Computed values

DFT (PBEsol) run on TiS (titanium monosulfide) in P6̄m2, W_Ti center, 1-in-18 replacement finished: substitutional energy = 2.72 eV
DFT (r2SCAN) run on hexagonal perovskite Ru₂Ba₃NaO₉, Mn_Ru center, 1-in-4 replacement (remark: not the ground state) finished: substitutional energy = -1.68 eV